Calculated properties

AgKCsSb (#40), (110) face, film 10.2 angstroms in thickness; r²SCAN+D3(BJ); computed smallest direct gap: 0.800 eV
SiS2 (#33); GGA-PBEsol; computed smallest direct gap: 3.085 eV
ThSe2Cl2 (#12); HSE06+D3(BJ); computed smallest direct gap: 2.062 eV
ordered In0.8Ga0.2P0.4As0.6 (#5); r²SCAN+D3(BJ)-ATM; computed smallest direct gap: 0.655 eV